Task: estimate the v2-sregTM result for TaW6Ru [P4/mmm].
Answer: electronic density of states near the Fermi level (within about 0.2 eV) 0.698 states/eV per atom

Task: estimate the TPSS result for aluminium [Pm-3n].
Answer: electronic density of states near the Fermi level (within about 0.2 eV) 0.397 states/eV per atom

Task: estimate the LDA result for PtTaF6 [C2/m].
Answer: electronic density of states near the Fermi level (within about 0.2 eV) 0.490 states/eV per atom

Q: What does r²SCAN give for W2Zr3N5 [P-6m2] (lattice parameters set to W2Mo3N5 values)?
A: The electronic density of states near the Fermi level (within about 0.2 eV) is 0.207 states/eV per atom.

Q: What does HSE give for plumbic oxide [Fm-3m] (pressurized to 1.5 GPa)?
A: The electronic density of states near the Fermi level (within about 0.2 eV) is 0.147 states/eV per atom.

Q: What does GGA-PBEsol give for ordered Hf1.5Ti0.5Pt3 [Amm2]?
A: The electronic density of states near the Fermi level (within about 0.2 eV) is 0.508 states/eV per atom.

Q: What does r²SCAN give for RhIn [C2/m]?
A: The electronic density of states near the Fermi level (within about 0.2 eV) is 0.511 states/eV per atom and the ⟨vF⟩ is 5.421 10⁵ m/s.

Q: What does GGA-PBEsol give for CaPt2Au4 [I4/mmm]?
A: The electronic density of states near the Fermi level (within about 0.2 eV) is 0.405 states/eV per atom.

Task: estimate the LDA result for IrPd2Ge4 [P-1] (+1% [001] uniaxial strain).
Answer: electronic density of states near the Fermi level (within about 0.2 eV) 0.334 states/eV per atom

Task: estimate the GGA-PBEsol result for MnFe2Si3 [Cmmm].
Answer: electronic density of states near the Fermi level (within about 0.2 eV) 0.589 states/eV per atom, spin polarization near EF -50.43 %, maximum site-projected spin moment 1.581 Bohr magnetons, magnetocrystalline anisotropy energy (MAE, easy axis positive) -0.054 meV per atom, volumetric magnetocrystalline anisotropy Kmc (positive for easy axis, negative for easy plane) -0.670 MJ/m³ and orbital moment m_orb of the most strongly magnetic element 0.015 Bohr magnetons

Q: What does GGA-PBEsol give for dimanganese boride [I4/mcm] (pressurized to 2 GPa)?
A: The electronic density of states near the Fermi level (within about 0.2 eV) is 0.810 states/eV per atom.

Q: What does vdW-DF give for IrPd2 [I4/mmm] (pressurized to 12 GPa)?
A: The electronic density of states near the Fermi level (within about 0.2 eV) is 1.690 states/eV per atom and the ⟨vF⟩ is 3.349 10⁵ m/s.

Task: estimate the HSE12s result for Au4Sn2BiSb [I-4m2].
Answer: electronic density of states near the Fermi level (within about 0.2 eV) 0.353 states/eV per atom

Q: What does AM05 give for LuNi2 Laves phase?
A: The electronic density of states near the Fermi level (within about 0.2 eV) is 0.618 states/eV per atom.

Task: estimate the r2SCAN+SOC result for Ta2Ge [I4/mcm].
Answer: electronic density of states near the Fermi level (within about 0.2 eV) 0.464 states/eV per atom

Q: What does r²SCAN give for PtAuPb2 [R-3m]?
A: The electronic density of states near the Fermi level (within about 0.2 eV) is 0.409 states/eV per atom, the ⟨vF⟩ is 10.86 10⁵ m/s and the energy relative to the P-3m1 phase is 100.1 meV per atom.

Q: What does LDA give for Ti2Ag5 [I4/mmm]?
A: The electronic density of states near the Fermi level (within about 0.2 eV) is 0.438 states/eV per atom.

Task: estimate the SCAN result for WMn2Ge [P4/mmm] (biaxial ε∥ = +2.25%, (001) plane).
Answer: electronic density of states near the Fermi level (within about 0.2 eV) 0.284 states/eV per atom, ⟨vF⟩ 4.237 10⁵ m/s, strain energy 19.04 meV per atom and mean in-plane stress σ∥ (positive = tensile) 10.79 GPa

Q: What does GGA-PBEsol give for VSn [P6/mmm] ((10-10) plane strained biaxially by +2%, remaining dimensions unchanged)?
A: The electronic density of states near the Fermi level (within about 0.2 eV) is 0.863 states/eV per atom, the strain energy is 12.80 meV per atom and the mean in-plane stress σ∥ (positive = tensile) is 5.194 GPa.

Q: What does GGA-PBEsol give for Sc4AsSb2Bi [P2/m] (pressurized to 1 GPa)?
A: The electronic density of states near the Fermi level (within about 0.2 eV) is 0.191 states/eV per atom.

Q: What does PBEsol+SOC give for rock salt vanadium(III) nitride [Fm-3m] (lattice parameters set to TiN values)?
A: The electronic density of states near the Fermi level (within about 0.2 eV) is 0.950 states/eV per atom, the ⟨vF⟩ is 3.977 10⁵ m/s and the maximum site-projected spin moment is 0.000 Bohr magnetons.

Q: What does HSE give for Pt2Zn4GaSi [P-6m2]?
A: The electronic density of states near the Fermi level (within about 0.2 eV) is 0.121 states/eV per atom.

Q: What does TPSS give for YbPd2 [Fd-3m]?
A: The electronic density of states near the Fermi level (within about 0.2 eV) is 0.628 states/eV per atom.

Task: estimate the LDA result for Pt2Si [I4/mmm] (+2% uniaxial strain along [110]).
Answer: electronic density of states near the Fermi level (within about 0.2 eV) 0.336 states/eV per atom and ⟨vF⟩ 8.182 10⁵ m/s